Computed values

the Σ97 (940)[001] symmetric tilt grain boundary in fcc Cu was studied in r2SCAN meta-GGA (remark: not checked against measurements), where its work of separation equals 2.79 J/m².
The reaction SiH2(NEt2)2 → SiH(NEt2)2* + H* (SiH2(NEt2)2 = bis(diethylamino)silane) at a full inhibitor layer of butanethiol (bound by BuSH → C4H9* + S* + ½ H2; 2.7 per nm²), less one molecule per cell, on clean W(110) surface (1.48 nm² supercell) was studied in r²SCAN+rVV10 (remark: not checked against measurements; an unconfirmed saddle), where its transition-state energy (relative to the separated reactants) equals -3.15 eV and its shift of the transition-state energy by the inhibitor (inhibited less uninhibited surface, each at its best site) equals 0.80 eV.
thermal ALD of Mo3Si on Si-terminated Mo3Si(110) from MoOCl4, then SiH2I2 (doses: 10 Pa for 2 s then 100 Pa for 10 s, with 5 s purges) was studied in a mean-field microkinetic model on optB88-vdW//rev-vdW-DF2 (worse than guessing on published processes) (remark: this model missed its lab check; some by-products' volatility is assumed; saturation is unsure, as dense layers rebuild the surface; no growth of Mo3Si, with solid SiO2 favoured; that may be false, as this functional puts deposition too far uphill; the amount may depend on the film's assumed reach), where its net Mo growth per cycle (100 °C) equals 0.00 atoms/nm², its net Si growth per cycle (100 °C) equals 0.00 atoms/nm², its net Mo growth per cycle (200 °C) equals 0.00 atoms/nm² and its net Si growth per cycle (200 °C) equals 0.00 atoms/nm².
Within DD-PBE0, substitutional F on the O site in amorphous In-Zn-O (In:Zn = 1:3) (n-type limit (E_F at the CBM), ½F2 and ½O2 reservoirs, O site with pre-defect bonds In–O 2.08, 2.11, 2.35 Å and Zn–O 2.15 Å) (remark: a learned potential made the glass; not checked against measurements; one site in one model) is found to have a formation energy (charge +1) of -1.08 eV and a formation energy (charge -1) of 1.86 eV.
Within LAK + Boltzmann transport with a constant mean free path, intermetallic Y2MgCu2 (P4/mbm) (geometry optimized at the r²SCAN level) (remark: not checked against measurements) is found to have a transverse orbital magnetoresistance Δρ/ρ (averaged over three axes, with field times mean free path at 100 T nm) of 2.0 %, a transverse orbital magnetoresistance Δρ/ρ (averaged over three axes, with field times mean free path at 1000 T nm) of 39 %, a longitudinal orbital magnetoresistance Δρ/ρ (averaged over three axes, with field times mean free path at 100 T nm) of 1.0 % and a longitudinal orbital magnetoresistance Δρ/ρ (averaged over three axes, with field times mean free path at 1000 T nm) of 14 %.
The ligand transfer F* + BBr3 → Br* + BFBr2, which hands Br to a top Si atom (originally bonded to 3 O and 1 F) on α-cristobalite SiO2(101) with 4.9 F atoms per nm² (1.63 nm² surface cell) was studied in RPBE//r²SCAN+rVV10 (remark: r2SCAN+rVV10 missed its lab check on barriers), where its activation barrier (from the adsorbed state) equals 1.54 eV, its transition-state energy (relative to the separated reactants) equals 1.81 eV, its reverse barrier (from the adsorbed products) equals 1.62 eV and its overall barrier (largest rise from any state to a later one, desorption included) equals 1.81 eV.
Within r²SCAN-D4//ωB97X-D3(BJ), the gas-phase ligand exchange SiH3N(CH3)2 + SiH2Cl2 → SiH3Cl + SiH2ClN(CH3)2 (remark: not checked against measurements) is found to have a reaction enthalpy at 298 K of -19.6 kJ/mol.
an extra Mo atom in amorphous GeO2 (charge +1, Fermi level at mid-gap, mean over cells' lowest sites) was studied in HSE06 on r²SCAN geometries (remark: not checked against measurements; a learned potential made the glass), where its solution energy (against a free Mo atom) equals -5.98 eV.
Within r²SCAN+rVV10//rev-vdW-DF2, cyclo[CH(SiI)CHCHCHCH]* → cyclo[CH(Si)CHCHCHCH]* + I* on the Si-terminated (10-12) surface of TaSi2 (remark: not checked against measurements; the surface itself rearranges) is found to have a reaction energy (each species adsorbed separately) of -0.68 eV.
Within transition-state theory on PBE0-D3(BJ), the gas-phase reaction Zr(MeCp)2Me(OMe) + HF → Zr(MeCp)2MeF + MeOH (remark: not checked against measurements; the reactants first form a complex; the barrier from the reactants' complex may be much higher) is found to have a log10 of the rate per molecule in s⁻¹ under 100 Pa of the co-reactant (200 °C) of 5.1, a log10 of the rate per molecule in s⁻¹ under 100 Pa of the co-reactant (300 °C) of 4.6 and a log10 of the rate per molecule in s⁻¹ under 100 Pa of the co-reactant (400 °C) of 4.2.
Within ωB97M-V//ωB97X-D3(BJ), the gas-phase dissociative ionization e⁻ + B(tBu)Cl2 → BCl2⁺ + tBu + 2 e⁻ (remark: not checked against measurements) is found to have a thermochemical threshold energy at 0 K of 11.40 eV.
Substitutional N on the O site (NO) in ferroelectric orthorhombic HfO2 (charge 0, spin 1/2, on the O site with 3 Hf at a mean 2.10 Å, about C1 symmetry, nucleus: O with 4 Hf at 2.12 to 2.26 Å, 2.8 Å from the atom with the most spin) was studied in HSE06 hybrid DFT (remark: the electron may be partly the host's own), where its isotropic ¹⁷O hyperfine coupling a equals -8.68 MHz, its axial ¹⁷O hyperfine coupling b (A∥ = a + 2b) equals -4.10 MHz, its quadrupole coupling eQVzz/h of ¹⁷O equals -1.13 MHz, its field-gradient asymmetry η equals 0.67, its net spin on the atom (in its Voronoi cell) equals 0.024 electrons and its net s spin on the atom (in its PAW sphere) equals 0.001 electrons.
CCHCHC adsorbed on Si-terminated C54-TiSi2(111) was studied in RPBE//rev-vdW-DF2 (remark: the same calculation in rev-vdW-DF2 missed its lab check; the surface itself rearranges), where its formation energy (against CH4(g) and H2(g)) equals 6.57 eV.
a-Al2O3/a-InGa3Zn2O8 interface with a nearby oxygen vacancy (1.7 Å into the amorphous InGa3Zn2O8 from interface 2, total charge 0, reaction: the O vacancy + H2 → 2 H on its cations) was studied in r²SCAN+rVV10 + transition-state theory with a kT/h prefactor (remark: one path at one site in one model; more than one step, with one saddle converged; not checked against measurements), where its log10 of the zero-point-corrected forward rate per second (at 125 °C) equals 0.6, its log10 of the zero-point-corrected forward rate per second (at 400 °C) equals 5.9, its log10 of the zero-point-corrected reverse rate per second (at 125 °C) equals -1.0 and its log10 of the zero-point-corrected reverse rate per second (at 400 °C) equals 4.9.
A Ga atom (bonded to 4 O at 1.85 to 1.88 Å) in reduced-density amorphous InGaZnO4 (ρ = 5.24 g cm⁻³) (undefected host, quenched structure no. 8) was studied in LAK on r²SCAN geometries (remark: such values missed their lab check; a learned potential made the glass), where its quadrupole coupling C_Q of ⁷¹Ga equals -7.1 MHz.
Within r2SCAN meta-GGA, the vanadium aluminum germanide V2Al5Ge5 (Cmcm) (r2SCAN-relaxed structure, a < c < b) is found to have a mean Fermi velocity of 4.13 ×10⁵ m/s.
A Zn atom (neighbours O at 1.87, 1.97 and 1.97 Å; H at 1.68 Å; nearest metal In at 2.66 Å; 1.68 Å from the defect) at interstitial H (charge -1; as H on metal; nearest metals Zn at 1.7 Å, In at 1.8 Å, Zn at 2.6 Å, Ga at 3.2 Å and Zn at 3.2 Å) in amorphous oxide with a metal composition of In:Ga:Zn = 1:1:4 was studied in r2SCAN meta-GGA (remark: not checked against measurements; a learned potential made the glass; usually not the lowest form at this charge; without the cell's charged background, about 0.2 eV higher per unit of positive charge; with the core hole its sign may differ), where its initial-state Zn 1s binding-energy shift (relative to its element's mean in the defect-free film) equals 0.36 eV and its initial-state Zn 1s binding-energy shift (relative to the same atom without the defect) equals 0.37 eV.
Within rev-vdW-DF2, the reaction CH3CHC(O)CHCCHCHC* → CH3CHC(O)CHC* + CHCHC* on Ru(0001) is found to have a C-C distance in the transition state (breaking bond) of 2.00 Å, a magnitude of the transition state's imaginary frequency (rigid slab) of 410 cm-1, a net Bader charge on the adsorbate in the transition state of -1.55 e and a zero-point correction to the forward barrier of -0.06 eV.
TaN (P-6m2) (WC-type structure, in uniaxial strain normal to (11-20), lateral lattice held) was studied in r2SCAN meta-GGA, where its true tensile stress (at 18% tensile strain) equals 66.9 GPa, its true tensile stress (at 21% tensile strain) equals 70.2 GPa, its true tensile stress (at 24% tensile strain) equals 72.1 GPa, its true tensile stress (at 27% tensile strain) equals 72.5 GPa, its true tensile stress (at 30% tensile strain) equals 71.9 GPa and its true tensile stress (at 33% tensile strain) equals 70.4 GPa.
Within r²SCAN+rVV10, the etch step *Nb + *Cl → NbCl(g) (the Nb is an adatom, and takes Cl from the terrace) on Nb(110) with 0.8 Cl/nm² on the terrace (1.23 nm² surface cell) (remark: not checked against measurements; the open-shell product is less sure; the saddle may be that of another motion) is found to have an overall barrier (largest rise from any state to a later one, desorption included) of 5.86 eV.
the zirconium rhodium phosphide ZrRhP (Pnma) (lattice parameters b < a < c) was studied in r2SCAN meta-GGA, where its lattice constant a equals 6.517 Å, its lattice constant b equals 3.800 Å and its lattice constant c equals 7.407 Å.
CO2 on Co/Si-terminated CoSi2(110) was studied in detailed balance with unit sticking on optB88-vdW//rev-vdW-DF2 (remark: the same calculation in rev-vdW-DF2 missed its lab check on binding energies), where its log10 of the desorption rate constant in s⁻¹ (200 °C) equals 10.2, its log10 of the desorption rate constant in s⁻¹ (300 °C) equals 11.3 and its log10 of the desorption rate constant in s⁻¹ (400 °C) equals 12.1.
Within HSE06 ΔSCF, an O atom (bonded to 3 Hf at 2.05 to 2.11 Å; 4.0 Å from the defect's centre; 3.9 Å into the amorphous HfO2 from the interface) at an O vacancy (charge +2; 5.8 Å into the amorphous HfO2 from the interface) in a stack of amorphous HfO2 on amorphous InGa3Zn2O8 (remark: atoms' shifts narrowly missed their lab check; one small model of the interface) is found to have a core-level O 1s binding-energy shift (relative to the same atom without the defect) of 0.54 eV.
an adsorbed C atom on the Ir(100) surface (most favorable site, 1.7 C atoms nm⁻²) was studied in r²SCAN+rVV10 on rescaled rev-vdW-DF2 geometries (remark: the same calculation in rev-vdW-DF2 missed its lab check on pure metals; the real surface reconstructs, unlike this one), where its adsorption energy (C taken from gaseous CH4 minus 2 H2, negative if exothermic) equals 0.96 eV.